DFT results

When the (001) AuCd-type MoIr surface (9.7 Å thin film) is calculated with DFT (PBE), the work function is 5.04 eV.

When the (010) surface of Ni2GaAs (space group Pmc21) (11.6 Å film) is calculated with DFT (PBE), the work function is 4.54 eV.

When the (100) MoPtNi surface (space group Imm2, no. 44) (6.7 Å thin film) is calculated with DFT (PBEsol), the work function is 4.82 eV.

We ran PBE+D3(BJ) on a 2D slab of VSnS2Se2 (space group Pm, no. 6) (2-layer stack) (remark: doubtful) and found that its work function is 5.53 eV.

When the (11-20) MnAsO3 surface (space group R3m, no. 160) (10.9 Å thin film) is calculated with DFT (PBEsol), the work function is 5.44 eV.

When the (11-20) surface of La2Ni2I (space group P-6m2) (6.1 Å film) is calculated with DFT-LDA, the work function is 3.33 eV.

We ran PBE+D3 on the (11-20) CdAg surface (space group P-6m2, no. 187) (7.5 Å thin film) and found that its work function is 4.03 eV.

When a (0001) surface slab of Pt2Ni (roughly 13 Å in thickness, a {111} face of the cubic parent, outermost platinum substituted with palladium) is calculated with DFT (PBEsol), the work function is 5.14 eV.

We ran DFT (PBE) on the (11-20) CaMn2P2 surface (space group P-3m1, no. 164) (7.5 Å thin film) and found that its work function is 3.30 eV.

When the (110) NbRu2Al surface (space group P4/mmm, no. 123) (8.8 Å thin film) is calculated with DFT (PBEsol), the work function is 4.45 eV.

When the (10-10) WCu5 surface (space group P6_322, no. 182) (11.7 Å thin film) is calculated with DFT (PBE), the work function is 4.22 eV.

When the (001) LaB12 surface (space group Fm-3m, no. 225) (11.4 Å thin film) is calculated with DFT (PBE), the work function is 4.77 eV.